Calculated properties

crystal	space group	method	K0 [GPa]
MoCoP2	P6_3/mmc, #194	r²SCAN	220